First-principles data

wurtzite gallium mononitride, Be on the Ga site next to Mn on the Ga site, charge -1, spin 2, about Cs symmetry, nucleus: Mn with 4 N at 1.92 to 2.04 Å, part of the defect and with the most spin / PBEsol on HSE06 geometries (remark: transition-metal guests' couplings missed their lab check; the orbital term is left out, and may be large) / isotropic ⁵⁵Mn hyperfine coupling a -83.2 MHz / axial ⁵⁵Mn hyperfine coupling b (A∥ = a + 2b) -22.6 MHz
HfZrO4 (Pc), Mn on Hf's site, polar orthorhombic phase, Hf and Zr in alternate (001) planes, charge -2, spin 5/2, about C1 symmetry, nucleus: Mn with 6 O at 2.09 to 2.34 Å, part of the defect and with the most spin / r²SCAN on HSE06 geometries (remark: transition-metal guests' couplings missed their lab check; the orbital term is left out, and may be large) / isotropic ⁵⁵Mn hyperfine coupling a -133 MHz / axial ⁵⁵Mn hyperfine coupling b (A∥ = a + 2b) 0.88 MHz
m-zirconium(IV) oxide, Mn on the Zr site, charge -1, spin 2, about C1 symmetry, nucleus: Mn with 6 O at 1.89 to 2.28 Å, part of the defect and with the most spin / r²SCAN on HSE06 geometries (remark: transition-metal guests' couplings missed their lab check; the orbital term is left out, and may be large) / isotropic ⁵⁵Mn hyperfine coupling a -103 MHz / axial ⁵⁵Mn hyperfine coupling b (A∥ = a + 2b) 28.6 MHz
zincblende Si0.5Ge0.5, interstitial Mn atom, an ordered alloy, charge +2, spin 5/2, about Td symmetry, nucleus: Mn with 4 Si at 2.51 to 2.52 Å and 6 Ge at 2.83 Å, part of the defect and with the most spin / HSE06 hybrid DFT (remark: transition-metal guests' couplings missed their lab check; the orbital term is left out, and may be large) / isotropic ⁵⁵Mn hyperfine coupling a -92.3 MHz / axial ⁵⁵Mn hyperfine coupling b (A∥ = a + 2b) 0.00 MHz
zinc-blende GaP (F-43m), Mn on Ga's site, charge 0, spin 2, about C3v symmetry, nucleus: Mn with 4 P at 2.40 to 2.42 Å, part of the defect and with the most spin / HSE06 hybrid DFT (remark: transition-metal guests' couplings missed their lab check; the orbital term is left out, and may be large) / isotropic ⁵⁵Mn hyperfine coupling a -74.4 MHz / axial ⁵⁵Mn hyperfine coupling b (A∥ = a + 2b) -8.21 MHz